RuIrNi2Al4 (R-3m, No. 166), platinum substitutional on iridium (Pt_Ir), 1-in-4 replacement by r2SCAN+SOC -> electronic DOS in a window of about ±0.4 eV centered on the Fermi energy 0.471 states/eV per atom
orthorhombic perovskite CaVO3 by HSE06 -> electronic DOS in a window of about ±0.4 eV centered on the Fermi energy 0.269 states/eV per atom
Hf6Ga2N (P-3m1, No. 164) by TM -> electronic DOS in a window of about ±0.4 eV centered on the Fermi energy 0.788 states/eV per atom
YCo2Zn10 (C2/m, No. 12), neutral zinc vacancy defect (Vac_Zn) (14-fold site), 26-atom supercell by r2SCAN -> electronic DOS in a window of about ±0.4 eV centered on the Fermi energy 0.391 states/eV per atom, spin polarisation in the vicinity of the Fermi level -7.70 %, net spin magnetic moment per cell 6.027 μB, largest local magnetic moment (spin contribution) 1.652 μB
Hf6TiC7 (R-3m, No. 166), neutral carbon vacancy defect (Vac_C) (site 1 of 4), 42-atom supercell by PBEsol (remark: doubtful: it relaxed to a cell whose proportions differ from the given one's by over 8%) -> electronic DOS in a window of about ±0.4 eV centered on the Fermi energy 0.185 states/eV per atom
Ba2IrO4 (I4/mmm, No. 139), calcium substitutional on barium (Ca_Ba), 1-in-10 replacement by HSE06 (remark: doubtful: the run may have ended in a false, metastable or unconverged electronic or spin state) -> electronic DOS in a window of about ±0.4 eV centered on the Fermi energy 0.294 states/eV per atom
Mo2Ru2CN (Pm, No. 6) by r2SCAN+SOC -> electronic DOS in a window of about ±0.4 eV centered on the Fermi energy 0.577 states/eV per atom
Ti3Nb2CN4 (I4mm, No. 107), neutral carbon vacancy defect (Vac_C), 50-atom supercell by r2SCAN -> electronic DOS in a window of about ±0.4 eV centered on the Fermi energy 0.412 states/eV per atom
HfTaAg (P4/nmm, No. 129) by HSE12s -> electronic DOS in a window of about ±0.4 eV centered on the Fermi energy 0.704 states/eV per atom
D022 VPt3, copper substitutional on platinum (Cu_Pt) (site 2 of 2), 1-in-24 replacement by HSE06 -> electronic DOS in a window of about ±0.4 eV centered on the Fermi energy 0.512 states/eV per atom, spin polarisation in the vicinity of the Fermi level 29.04 %, net spin magnetic moment per cell 9.823 μB, largest local magnetic moment (spin contribution) 1.889 μB
LaPtIn3 (I4mm, No. 107), mercury substitutional on indium (Hg_In) (9-fold site), 1-in-15 replacement by r2SCAN -> electronic DOS in a window of about ±0.4 eV centered on the Fermi energy 0.456 states/eV per atom
Mg3La3AuIn2 (P31m, No. 157), neutral magnesium antisite on the indium site (Mg_In), 27-atom supercell by HSE06 -> electronic DOS in a window of about ±0.4 eV centered on the Fermi energy 0.705 states/eV per atom
WC-type vanadium nitride by HSE06 -> electronic DOS in a window of about ±0.4 eV centered on the Fermi energy 0.074 states/eV per atom, isotropic shear modulus μ (Hill approximation) 301.3 GPa, Young's modulus (Voigt–Reuss–Hill average) 717.0 GPa, elastic modulus C11 716.0 GPa, elastic modulus C12 229.8 GPa, elastic modulus C13 136.4 GPa [expt.: VN (NaCl type, Fm-3m): shear modulus 142 GPa; VN (cubic, Fm-3m): Young's modulus 380 GPa (298 K)]
hafnium trialuminide (Fmmm, No. 69) by BEEF-vdW -> electronic DOS in a window of about ±0.4 eV centered on the Fermi energy 0.354 states/eV per atom
La6CoZn2 (P-62m, No. 189), cadmium substitutional on zinc (Cd_Zn), 1-in-6 replacement by WC -> electronic DOS in a window of about ±0.4 eV centered on the Fermi energy 1.220 states/eV per atom
Ga3AlN2P2 (R3m) by rMGGAC -> electronic DOS in a window of about ±0.4 eV centered on the Fermi energy 0.040 states/eV per atom
Ta3Mo5 (Im-3m, No. 229) by PBEsol -> electronic DOS in a window of about ±0.4 eV centered on the Fermi energy 0.580 states/eV per atom
NbS (P3m1) by TASK -> electronic DOS in a window of about ±0.4 eV centered on the Fermi energy 0.541 states/eV per atom
CoNi3Ge2Si2 (Amm2, No. 38), aluminum substitutional on cobalt (Al_Co), 1-in-4 replacement by r2SCAN -> electronic DOS in a window of about ±0.4 eV centered on the Fermi energy 0.310 states/eV per atom
Pd6SnSb2 (P-62m, No. 189) by r2SCAN (remark: doubtful) -> electronic DOS in a window of about ±0.4 eV centered on the Fermi energy 0.367 states/eV per atom
TiRuSi (Pnma), Hf substituting for Ti, 1 in 8 by r2SCAN -> electronic DOS in a window of about ±0.4 eV centered on the Fermi energy 0.434 states/eV per atom
FrVTe2 (C2/c) by PBEsol (remark: doubtful: the moment doesn't fit the electron count, so bands are partly filled on this k-mesh) -> electronic DOS in a window of about ±0.4 eV centered on the Fermi energy 0.706 states/eV per atom, spin polarisation in the vicinity of the Fermi level -1.44 %, largest local magnetic moment (spin contribution) 0.532 μB
Pt5GaBi (P4/mmm) by LDA (VWN) -> electronic DOS in a window of about ±0.4 eV centered on the Fermi energy 0.438 states/eV per atom
ZrPtPd2 (P4/mmm, No. 123), hafnium substitutional on zirconium (Hf_Zr), 1-in-8 replacement by optB88-vdW (remark: doubtful: the average over energy may be far from the value at the Fermi level itself, and can even change the other way) -> electronic DOS in a window of about ±0.4 eV centered on the Fermi energy 0.479 states/eV per atom
LaCo3CuC (P6/mmm, No. 191), nitrogen substitutional on carbon (N_C), 1-in-6 replacement by HSEsol -> electronic DOS in a window of about ±0.4 eV centered on the Fermi energy 0.346 states/eV per atom
NiAs-type nickel polonide, neutral polonium self-interstitial (Po_i), 32-atom supercell by HSE06 -> electronic DOS in a window of about ±0.4 eV centered on the Fermi energy 0.459 states/eV per atom
Rh3In (I4/mmm) by SOGGA -> electronic DOS in a window of about ±0.4 eV centered on the Fermi energy 1.062 states/eV per atom
L10 NiFe (P4/mmm, No. 123), germanium substitutional on iron (Ge_Fe), 1-in-16 replacement by r2SCAN -> electronic DOS in a window of about ±0.4 eV centered on the Fermi energy 0.596 states/eV per atom, spin polarisation in the vicinity of the Fermi level -50.05 %, net spin magnetic moment per cell 53.19 μB, largest local magnetic moment (spin contribution) 2.966 μB
Ta6WMo (I4/mmm) by r2SCAN -> electronic DOS in a window of about ±0.4 eV centered on the Fermi energy 1.045 states/eV per atom
Sc6Ag5Bi (C2/m, No. 12) by PBEsol -> electronic DOS in a window of about ±0.4 eV centered on the Fermi energy 1.020 states/eV per atom
Ba2Pt3Ga (Pmm2, No. 25) by LDA -> electronic DOS in a window of about ±0.4 eV centered on the Fermi energy 0.514 states/eV per atom
Ca2AlO4 (I4/mmm), neutral Al vacancy, 35-atom cell by HSE06 -> electronic DOS in a window of about ±0.4 eV centered on the Fermi energy 0.469 states/eV per atom